When tetragonal CoPdSi in P4/nmm is calculated with HSE12s, the mean atomic volume is 12 Å3/atom.
We ran SevenNet-0 (machine-learned potential) on TiIrBi in F-43m (at 2 GPa) and found that its minimum optical phonon frequency ω_min at the Γ point (imaginary modes negative) is 130.1 cm⁻¹.
We ran r²SCAN+D3(BJ)-ATM on monoclinic ordered In₀.₅Ga₀.₅AsO₄ in C2 (remark: doubtful) and found that its hole effective mass (harmonic mean over directions) is 4.582 m₀.
We ran MACE-MPA-0+D3(BJ) (machine-learned potential) on alpha-Bi₂SeO₅ (+0.8% uniaxial deformation along [001]) and found that its strain energy Es is 0.288 meV per atom and its uniaxial stress (tension positive) is 0.719 GPa.